First-principles data

Calculations on the reaction Al-O + NH3 → Al-NH2 + H-O of one molecule with one Al-O bond in amorphous LaAlO3 (at one 1.76 Å bond picked as typical, with the attacked Al bonded to 4 O, and the leaving O to 2 Al and 1 La at angles of 120° and 134° to the bond, at the transition state) with r²SCAN+rVV10 (remark: a learned potential made the glass; other bonds change too; the attacked bond doesn't fully break) yield an imaginary frequency ω_i of the unstable mode in an otherwise rigid glass of 743 cm⁻¹, an Al–O distance (attacked atom to leaving atom) of 1.90 Å, an Al–N distance (attacked atom to the molecule's N) of 2.08 Å, an interatomic distance between the reacting molecule's N and the migrating H of 1.21 Å and a distance of the transferred hydrogen atom from the leaving oxygen atom of 1.24 Å.
Calculations on an In atom (neighbours O at 2.10, 2.10, 2.20, 2.21, 2.26 and 2.34 Å; nearest metal Ga at 3.08 Å; 4.64 Å from the defect) at an O vacancy holding one H (charge 0; as H on metal; the missing O was bonded to 1 In and 2 Ga; nearest metals Ga at 1.7 Å, In at 2.1 Å, Ga at 2.4 Å, In at 3.0 Å and Ga at 3.6 Å) in amorphous indium-gallium oxide (1:2 In:Ga) with DFT (r2SCAN) (remark: a learned potential made the glass; it may ionize in a larger cell; this form is never the stable one in HSE06) yield a site-projected s spin magnetisation (PAW sphere) of 0.003 electrons, a n_p↑ − n_p↓ within the atomic PAW sphere of 0.002 electrons and a spin-up minus spin-down d occupation in the atom's PAW sphere of 0.001 electrons.
With rev-vdW-DF2, we obtain for iodine loss from adsorbed SiH3I (SiH3I* → SiH3* + I*) on the Si/Ti-terminated C54-TiSi2(131) slab with bulk axes a < b < c (remark: this method missed its lab check; it probably has a faster way to split; no saddle, as the path falls straight to the products; the top lies below the separated reactants or products) an activation energy along the proposed path, from the adsorbed reactant of -0.03 eV and a maximum energy along the proposed reaction path, relative to the gas-phase reactant of -1.79 eV.
With LDA on rescaled PBEsol geometries, we obtain for the (13 11 -1)-oriented surface of Rh [Fm-3m] (stepped surface with (110) terraces, unreconstructed) (remark: not checked against measurements) a surface energy σ of 3.15 J m⁻².
Calculations on the reaction Ni(CH2CHCH2)(Cp)* → Ni(CH2CHCH)(Cp)* + H* on Al-terminated NiAl(100) with harmonic transition-state theory on rev-vdW-DF2 (remark: this method missed its lab check on barriers; the barrier may be too low, as DFT didn't follow the whole path) yield a log10(k_f/s⁻¹) at 200 °C of 5.1, a log10(k_f/s⁻¹) at 300 °C of 6.4, a log10(k_f/s⁻¹) at 400 °C of 7.3, a lg(k_rev/s⁻¹) at 300 °C, site-normalised, unit coverages of 3.0 and a log₁₀ of the surface reaction probability per collision from the gas phase at 300 °C of 0.0.
Calculations on an O atom (neighbours Zn at 1.91 Å (which has 4 O), In at 2.09 Å (6 O), In at 2.18 Å (6 O), In at 2.64 Å (5 O)) in amorphous In-Zn oxide (In:Zn = 2:1) (defect-free, quenched sample 6, 1 eV broadening, energy scale calibrated to ZnO's measured peak) with LAK with a full core hole on r²SCAN geometries (remark: not checked against measurements; a learned potential made the glass) yield an O K-edge absorption cross section at the 1st of 3 peaks of 1.00 Mb, a peak absorption cross section at the oxygen K edge (2nd peak out of 3) of 0.90 Mb and an O K-edge NEXAFS cross section at the 3rd of 3 maxima of 0.54 Mb.
Calculations on one H2O molecule in Y2Si2O7 glass (lowest-energy site in one cell, centered 2.37 Å from the nearest atom of the pristine glass, shortest contact H–O 1.75 Å) with r²SCAN on r²SCAN+rVV10 geometries (remark: not checked against measurements; a learned potential made the glass; for the intact gas, which may also react with the glass) yield a solution energy (relative to the free gas, negative if bound) of -0.87 eV.
With r²SCAN ΔSCF, we obtain for a Hf atom (bonded to 6 O at 2.02 to 2.21 Å and 1 H at 2.15 Å; bonded to the added H; 3.2 Å into the monoclinic HfO2(010) from the electrode's outer plane) at H on O's site (1.8 Å into the monoclinic HfO2(010) from the electrode's outer plane) in a stack of m-HfO2(010) between two Mo(110) contacts (5.6 extra O/nm²) (remark: atoms' shifts narrowly missed their lab check; one small model of the interface; a final state screened by an electron from the metal, up to 1 eV under the poorly screened one; the oxide's binding energies are probably too high) a shift in Hf 4f core-electron binding energy (CEBE) on going from HfF4 gas (vacuum-level zero) to the solid (Fermi-level zero) of -8.71 eV.
Calculations on a C atom (in C14H18Ru; bonded to 3 C and Ru) of reacted Ru(EtCp)2 (rearranged) on pristine Ru(0001) (coverage = 0.99/nm2) with r²SCAN ΔSCF on r²SCAN+rVV10 geometries (remark: its lab check passed, but had no case like this; other products may be lower; a charge-transfer final state, so the main line may lie higher) yield a C 1s binding energy (referenced to the Fermi level, calibrated to one measured line) of 284.67 eV.
Calculations on the reaction Al(CH3)3* → Al(CH3)2* + CH3* on Al-terminated RuAl(100) precovered with 2.5 (EtCp) per nm² (surface cell area 1.61 nm²) with harmonic transition-state theory on rev-vdW-DF2 (remark: this method missed its lab check on clean surfaces' barriers; the barrier may be far too high, as the path may not begin at the reactant's lowest pose; the saddle has no imaginary mode on a rigid slab; the layer rearranges into a higher form than its reference, and a lower one may exist; the search may have missed a lower arrangement of the layer; any barrier to entering the layer is left out) yield a log10 of the reactive uptake coefficient at 300 °C, excluding site blocking by the layer of -9.1.
Calculations on Si-site Mo at the Si-core 90° partial (Shockley type, basal plane) in SiC [P63mc] (4H polytype, Burgers vector 1/3⟨1-100⟩, line along ⟨11-20⟩, glide plane (0001), core structure: glide set, with the single-period reconstruction, one defect per 12.3 Å of line) with HSE06 on r²SCAN geometries (remark: not checked against measurements) yield a 0/-1 charge-state transition energy in the bulk crystal, away from the dislocation, referenced to the bulk valence band edge of 3.08 eV.
Calculations on an O atom (of a hydroxyl; neighbours In at 2.08 Å (which has 5 O), In at 2.29 Å (6 O), In at 2.44 Å (6 O); H at 0.971 Å; 0.97 Å from the defect) at interstitial H (charge -1; as a hydroxyl; nearest metals In at 2.6 Å, In at 2.7 Å, In at 3.2 Å, In at 3.2 Å and In at 3.4 Å) in amorphous indium-zinc oxide (1:1 In:Zn) with r²SCAN ΔSCF (remark: a learned potential made the glass; it may ionize in a larger cell; metals trap two of the electrons, and in HSE06 such forms are almost never as stable as charge +1; without the cell's charged background, about 0.2 eV higher per unit of positive charge) yield an O 1s binding energy relative to the average for oxygen in the defect-free film of 1.56 eV.